| Compound | Space group | System | Theory | Remark | Result |
|---|---|---|---|---|---|
| α-AlF₃(011̄2) with one extra AlF₃ formula unit | - | added Al atom (originally bonded to 5 F) carrying 2 THF, cell area 1.92 nm² | r2SCAN+rVV10 | a state may be metastable | Bader charge of the Al atom 2.63 e; net Bader charge of all ligands 0.10 e; Al atom outward displacement 0.70 angstrom; shortest Al–surface bond length 1.78 angstrom; number of unbroken bonds between the Al atom and the surface 2 |
| amorphous 1:1:4 indium-gallium-zinc oxide | - | O atom (bonded to 2 Ga and 1 Zn at 1.83 to 1.95 Å), defect-free, melt-quenched sample 5 | r2SCAN | such values missed their lab check; a learned potential made the glass; the sign means little, as η is near 1 | ¹⁷O quadrupole coupling C_Q (eQV_zz/h) -3.75 MHz; electric field gradient asymmetry parameter 1 |
| bixbyite Y₂O₃(111) ALD starting surface with 3.1 bridging hydroxyls (OH) per nm² | - | reaction O-H* + TiCl4 → O-TiCl3* + HCl (first ligand exchange), surface supercell of 1.94 nm² | rev-vdW-DF2//r2SCAN+rVV10 | not checked against measurements | adsorption energy before reaction (negative if bound) -2.67 eV; E(separated products, best site found) − E(separated reactants) -1.65 eV; E(adsorbed products) − E(separated reactants), before desorption -1.95 eV |
| amorphous In-Zn oxide (In:Zn = 1:5) | - | Zn atom (bonded to 4 O at 1.95 to 2.03 Å), defect-free, quenched sample 5 | HSE06 on r2SCAN geometries | such values missed their lab check; a learned potential made the glass | ⁶⁷Zn NMR quadrupolar coupling parameter C_Q 19.1 MHz |
| transition state of the gas-phase abstraction Ru(Me-amd)2(CO)2 + CH3 → Ru(CH3NC(CH2)NCH3)(Me-amd)(CO)2 + CH4 | - | doublet path; Me-amd: N,N'-dimethylacetamidinate | ωB97X-D3(BJ) | - | length of the breaking C–H bond 1.30 angstrom; C-H Mayer bond order (breaking bond) 0.55; bond-forming C···H distance 1.39 angstrom; Mayer bond order of the forming C-H bond 0.50 |
| gaseous Ge(NH2)(dmamp) | - | name: amido(1-dimethylamino-2-methyl-2-propoxo)germanium | G0W0@ωB97X-D3(BJ)//ωB97X-D3(BJ) | not checked against measurements | BE of occupied level 19 (levels counted from the highest, degeneracies grouped) 20.3 eV; BE of occupied level 20 (levels counted from the highest, degeneracies grouped) 22.3 eV; BE of occupied level 21 (levels counted from the highest, degeneracies grouped) 22.9 eV; BE of occupied level 22 (levels counted from the highest, degeneracies grouped) 23.4 eV; BE of occupied level 23 (levels counted from the highest, degeneracies grouped) 24.5 eV; BE of occupied level 24 (levels counted from the highest, degeneracies grouped) 25.4 eV |
| 2H-S₂W | P6₃/mmc | Ti_W, total spin moment of 0 μB in the 0 charge state and 1 μB in the -1 charge state | HSE06 | - | (0/-) acceptor level above the valence band 0.14 eV; (0/-) acceptor level below the conduction band 1.38 eV |
| amorphous oxide of In and Ga in the atomic ratio 1:5 | - | Ga atom (bonded to 5 O; to 4 O without the defect; 2.72 Å from the defect) at interstitial H (charge -1; as a hydroxyl; nearest metals Ga at 2.4 Å, Ga at 2.5 Å, Ga at 2.5 Å, Ga at 2.7 Å and Ga at 2.8 Å) | r2SCAN | not checked against measurements; a learned potential made the glass; metals trap two of the electrons, and in HSE06 such forms are almost never as stable as charge +1; without the cell's charged background, about 0.2 eV higher per unit of positive charge; with the core hole its sign may differ | initial-state Ga 1s binding energy relative to the average for gallium in the defect-free film 0.03 eV; initial-state gallium 1s core-electron binding energy minus that of the same atom without the defect -0.41 eV |
| gallium vacancy in the vicinity of the interface between a pseudomorphic Al₀.₂₅Ga₀.₇₅N layer and GaN(0001) | - | 4.2 Å into Al₀.₂₅Ga₀.₇₅N from interface 1, Ga-face (0001) GaN against Al₀.₂₅Ga₀.₇₅N, site bonded to 4 N | HSE06 | one site in one model; the defect moves or rebonds away from this site | total spin magnetic moment (q = +4) 1 μB; nearest N–N spacing across the vacancy for q = +4 1.26 angstrom; largest atomic Hirshfeld spin population, on N, charge state +4 0.75 μB |
| Si–O bond-breaking reaction of the SiO₂ model cluster Si(OH)F₂-OSi(OH)₃ with HF and H₃PO₄ in water | - | associative mechanism, 3 additional explicit waters, preformed etchant complex at 1 mol/L | ωB97M-V/SMD//B3LYP-D4 | this method missed its lab check; the change with temperature is unreliable | effective activation Gibbs energy at 80 °C (maximum rise above the lowest preceding minimum, reactants included) 50.0 kJ/mol; base-10 logarithm of the per-bond Eyring rate in s⁻¹ at 80 °C and a pre-associated etchant concentration of 1 mol L⁻¹ 5.5; effective activation Gibbs energy at 160 °C (maximum rise above the lowest preceding minimum, reactants included) 68.5 kJ/mol; base-10 logarithm of the per-bond Eyring rate in s⁻¹ at 160 °C and a pre-associated etchant concentration of 1 mol L⁻¹ 4.7 |
| MnP-type NiSi with Al substituted on Ni sites at the (111) twin boundary | - | one segregated atom for every 1.14 nm² of boundary | PBEsol | not checked against measurements; the cut leaves faces that lie above the crystal's plain ones | free-surface minus interface segregation energy per solute atom (Rice-Wang, negative = embrittling), with the solute at its as-cleaved surface site -0.49 eV |
| a-HfO₂ (6.7 F/nm²) | - | C atom (bonded to 3 H and Al; C-Al 1.97 Å) of intact adsorbed AlMe2Cl, adsorbate coverage of 0.84 per nm² | PBEsol ΔSCF on r2SCAN+rVV10 geometries | its lab check passed, but had no case like this; one small patch, and a learned potential made the glass; the surface is metastable, as it has a lower form | C 1s binding energy (referenced to the vacuum level of the adsorbate-free surface, calibrated to one measured line) 288.77 eV |
| OH-terminated MgO(111) (initial bridging hydroxyl density 13.1 nm⁻²) with 9.8 OH/nm² exchanged for Cl | - | removal of one surface atom as MgCl2(g), cell area 0.92 nm² | RPBE//r2SCAN+rVV10 | not checked against measurements; a rebuilt layer, which a real surface needn't reach; an upper bound | ΔE_removal at the most favorable site found, with any ligands drawn from the surface 1.95 eV |
| titanium silicide TiSi₂ | Fddd | Cr_Ti | r2SCAN | not checked against measurements | defect formation energy of dissolved Cr, chemical potentials fixed by bulk Cr and bulk Ti 1.29 eV |
| gas-phase ligand exchange Hf(N(CH3)2)4 + AlI3 → Hf(N(CH3)2)3I + Al(N(CH3)2)I2 | - | - | ωB97X-D3(BJ) | - | ΔS_rxn at 298 K and 1 bar -8.6 J/(mol K); ZPE correction to ΔH_rxn 7.0 kJ/mol |
| the gas-phase ligand exchange Zr(N(CH3)2)4 + Al(CH3)3 → Zr(N(CH3)2)3(CH3) + Al(N(CH3)2)(CH3)2 | - | - | ωB97M-V//ωB97X-D3(BJ) | not checked against measurements | enthalpy of reaction at 298 K 3.7 kJ/mol; free enthalpy of reaction Δ_rG at 100 °C and 1 bar 5.6 kJ/mol; free enthalpy of reaction Δ_rG at 200 °C and 1 bar 4.9 kJ/mol; free enthalpy of reaction Δ_rG at 300 °C and 1 bar 4.0 kJ/mol; free enthalpy of reaction Δ_rG at 400 °C and 1 bar 3.0 kJ/mol |
| W(100) + 10.0 F/nm² (adsorbed on the bare surface) | - | removal of one surface atom as WF(g), cell area 0.80 nm² | rev-vdW-DF2//r2SCAN+rVV10 | not checked against measurements; an upper bound; r2SCAN+rVV10's magnetism here may be an artefact | ΔE_removal at the most favorable site found, with any ligands drawn from the surface 8.71 eV |
| amorphous In-Ga oxide (In:Ga = 1:2) | - | In atom (bonded to 5 O at 2.08 to 2.21 Å), defect-free, quenched sample 8 | r2SCAN | such values missed their lab check, which had only other elements; a learned potential made the glass | ¹¹⁵In quadrupolar coupling constant C_Q 173 MHz; electric field gradient asymmetry parameter 0.89 |
| low-cristobalite SiO₂(101) carrying 4.9 single (Q³) SiOH groups per 100 Å² | - | reaction O-Zr(NEtMe)3* + H2S → O-Zr(NEtMe)2(SH)* + HNEtMe (co-reactant's ligand exchange; following O-H* + Zr(NEtMe)4 → O-Zr(NEtMe)3* + HNEtMe; the grafted Zr is bonded to one O and one OH of the surface), simulation cell of area 1.63 nm² | RPBE//r2SCAN+rVV10 | not checked against measurements | reactant adsorption energy (negative if bound) 0.05 eV; net energy change from isolated reactants to isolated products -0.75 eV; reaction energy at the best site found, after byproduct desorption and relative to the separated reactants -1.02 eV; energy of reaction with all products still adsorbed, relative to the isolated reactants -0.39 eV; E_des of the gas-phase product -0.36 eV |
| non-polar orthorhombic (Pbcn) ZrO2 with La on 6.25% of the cation sites and Cl on 3.12% of the anion sites | - | stress-free, one quasi-random Zr30La2O62Cl2 cell | r2SCAN | not checked against measurements | smallest pseudocubic lattice constant 5.086 angstrom; intermediate axis length of the pseudocubic unit cell 5.268 angstrom; maximum pseudocubic lattice parameter 5.648 angstrom |
| amorphous InGaZnO4 (cooled at 270 K/ps) | - | O atom (neighbours In at 2.03 Å (which has 5 O), In at 2.04 Å (5 O), In at 2.36 Å (6 O); 3.99 Å from the defect) at an O vacancy (charge 0; the missing O was bonded to 1 In, 1 Ga and 2 Zn; nearest metals In at 1.6 Å, Zn at 1.8 Å, Ga at 2.3 Å, Zn at 2.8 Å and Ga at 3.4 Å) | LAK with a full core hole on r2SCAN geometries | such values missed their lab check; a learned potential made the glass | defect-induced shift of the same atom's O K-edge onset -0.13 eV; O K-edge absorption centroid shift relative to the same atom without the defect 0.11 eV |
| hydroxyl-covered (0001) face of alpha-Al₂O₃ with 15.3 bridged OH groups/nm² | - | band of the scissor of CH2 bonded to two C (one mode per cell) at the reacting site after the step O-H* + Ru(EtCp)2 → O-Ru(EtCp)* + EtCpH, simulation cell of 1.4 nm² | r2SCAN+rVV10 | not checked against measurements; the product may have lower forms | I_IR per cell (E ⊥ surface) 0.0 km/mol |
| decomposition Al(N(CH₃)₂)3(a) → Al(N(CH₃)₂)2(a) + N(CH₃)₂(a) on pre-covered Al/Sc-terminated Al₃Sc(111), 7.9 Br nm⁻² | - | A = 2.03 nm² | harmonic transition-state theory on rev-vdW-DF2 | this method missed its lab check on clean surfaces' barriers; the surface itself rearranges; the layer rearranges into a higher form than its reference, and a lower one may exist; only an estimate, as no saddle converged; may be too fast, as any rise to the separated fragments isn't counted | log10 of the forward rate constant in s⁻¹ at 200 °C -10.4; log10 of the forward rate constant in s⁻¹ at 300 °C -6.7; log10 of the forward rate constant in s⁻¹ at 400 °C -4.1; log10 of the reactive sticking coefficient at 300 °C, neglecting site blocking by the layer -17.8 |
| tetragonal (P42/nmc) ZrO2 with Sn on 6.25% of the cation sites | - | clamped to the polar phase's (111) plane at +2% biaxial strain, in its own lowest orientation, one quasi-random Zr30Sn2O64 cell | r2SCAN+rVV10 | the tetragonal cell is distorted, and is tetragonal only on average | volume/cation 34.31 Å^3; mean in-plane stress (tensile positive) 2.6 GPa |
| a single Al adatom on Rh(100) | - | - | r2SCAN+rVV10 | the program warned about an electronic state | energy change on swapping places with a surface atom 0.275 eV |
| Si₀.₅Ge₀.₅(100) p(2×2), clean, with buckled (asymmetric) dimers | - | etch step (*Ge)(*GeCl)(*Si)SiCl → (*Ge)(*Si)SiCl2 + *Ge (Cl moving from its neighbour; once the site has reacted with 1 Cl2), in-plane cell area of 1.22 nm² | r2SCAN+rVV10 | one random arrangement of the alloy; so low a frequency is only rough | lower bound on the magnitude of the TS imaginary frequency 121 cm-1 |
| a shorted capacitor of wurtzite Al0.67Sc0.33N (0001) between Mo(110) electrodes | - | 8 cation planes thick, ordered alloy with zigzag chains of the rarer cation, bcc Mo strained to fit the film, single domain, with Ti in place of the metal of the electrode's first plane at its top interface, polarized toward the top interface | PBEsol on r2SCAN+rVV10 geometries | not checked against measurements; an interface reacted | ΔΦ_B,n,top relative to the unmodified interface -0.52 eV |
| adsorbate-free wurtzite-type ZnO(101̄0) | - | C atom (in C2H6N; bonded to 3 H and N; one of 2 alike) of the adsorbed product of the step ZrCp(NMe2)3 → Zr(C5H5)(NMe2)2* + NMe2*, adsorbate coverage of 0.75 per nm² | r2SCAN on r2SCAN+rVV10 geometries | the product may have lower forms | Bader charge on C in the ground state 0.32 e; q_Bader(C) with the core hole (hole charge included) -0.78 e; extra electrons in the adsorbate's Bader volumes with the core hole relative to the ground state (overestimate of charge transfer) 0.21 |
| vacant O site near the boundary between HfO₂ and GaN(0001) | - | 3.3 Å deep in a-HfO₂ on Ga-face GaN (0001), interface 1, 4 Hf neighbours, Fermi level at the GaN valence-band maximum, chemical potential from the O₂ molecule | HSE06 | one site in one model; not converged with the cell's size; not checked against measurements | defect formation energy in charge state 0 6.41 eV; defect formation energy in charge state -2 13.93 eV |
| monoclinic O₂Zr | - | La_Zr–N_O pair, charge -1, spin 1/2, on the O site with 4 Zr at a mean 2.21 Å, about C1 symmetry, nucleus: Zr with 6 O at 2.05 to 2.36 Å and 1 N at 2.19 Å, 2.19 Å from the atom with the most spin | HSE06 | this charge is never the stable one; the isotropic part is numerically unsure by about 3 MHz; the isotropic part lacks core polarization | A(⁹¹Zr) principal value (smallest in magnitude) 8.62 MHz; ⁹¹Zr hyperfine interaction tensor eigenvalue of second-largest magnitude 11.1 MHz; largest-magnitude principal value of the ⁹¹Zr hyperfine tensor 12.7 MHz |
| vacant O site near the junction of Si₄O₅N₂ with the (001) surface of Si | - | a-Si₄O₅N₂, 4.8 Å from interface 2, 2-Si-bonded site, E_F at Si VBM, chemical potential from the O₂ molecule | r2SCAN | one site in one model; the carrier is trapped on other atoms nearby; its rebonding leaves an atom further out short of a bond; not checked against measurements | defect formation energy in charge state +1 6.63 eV |
| wurtzite AlN | P63mc | B on Al's site next to Zr on Al's site, charge 0, spin 1/2, about C1 symmetry, nucleus: Al with 4 N at 1.89 to 1.91 Å, 5.31 Å from the atom with the most spin | r2SCAN on HSE06 geometries | the sign means little, as η is near 1 | ²⁷Al C_Q -1.26 MHz |